Calculated properties

Crystal; Space group; System; Theory; Result
Zn₂SSe; P3m1, #156; [0001] axis strained by +2.25%, remaining dimensions unchanged; AM05; "energy relative to the unstrained cell 3.997 meV/atom; uniaxial stress, positive in tension 2.735 GPa"
Al₂GaB₂Sb₅; R3m, #160; -1% uniaxial deformation along [0001]; DFT-r2SCAN; "energy relative to the unstrained cell 1.071 meV/atom; uniaxial stress, positive in tension -1.396 GPa"
CuAu-ordered AlCuSe₂; P4̄m2, #115; [110] axis strained by +1.6%, remaining dimensions unchanged; PET-MAD-S 1.6+D3(BJ) (machine-learned potential); "energy relative to the unstrained cell 1.346 meV/atom; uniaxial stress, positive in tension 1.192 GPa"
Al₄NSb₃; I4̄2m, #121; [110] axis strained by +4.5%, remaining dimensions unchanged; r²SCAN-L; "energy relative to the unstrained cell 17.53 meV/atom; uniaxial stress, positive in tension 5.388 GPa"
Sb₂S₂Te; R3̄m, #166; biaxial ε_∥ = -0.75%, (0001) plane; PET-OMAD-S+D3(BJ) (machine-learned potential); "energy relative to the unstrained cell 0.502 meV/atom; mean in-plane stress, positive in tension -0.447 GPa"
CaCl2-type PtO₂; -; -1.5% uniaxial deformation along [001]; DFT-PBEsol; "energy relative to the unstrained cell 2.848 meV/atom; uniaxial stress, positive in tension -5.340 GPa"
CuCsS; Cmcm, #63; +1.2% uniaxial deformation along [010]; DFT-PBEsol; "energy relative to the unstrained cell 0.362 meV/atom; uniaxial stress, positive in tension 0.296 GPa"
ZrS₃; P2₁/m, #11; -2% uniaxial deformation along [100]; DFT (LDA); "energy relative to the unstrained cell 3.013 meV/atom; uniaxial stress, positive in tension -2.543 GPa"
Sr₂H₄SeS₃; Cm, #8; -1% uniaxial deformation along [001]; PET-OMat-S+D3(BJ) (machine-learned potential); "energy relative to the unstrained cell 0.126 meV/atom; uniaxial stress, positive in tension -0.173 GPa"
ZrHfN₂O; I4mm, #107; +1% uniaxial deformation along [110]; DFT-PBEsol; "energy relative to the unstrained cell 1.211 meV/atom; uniaxial stress, positive in tension 2.283 GPa"
AlSc₃N₄; Pm3̄m, #221; biaxial ε_∥ = +3%, (001) plane; rMS-RPBEl; "energy relative to the unstrained cell 23.25 meV/atom; mean in-plane stress, positive in tension 11.06 GPa"
3R-WS2; R3m; +3.6% uniaxial strain along [11-20], other dimensions held; r²SCAN+D3(BJ); "energy relative to the unstrained cell 16.91 meV/atom; uniaxial stress, positive in tension 8.139 GPa"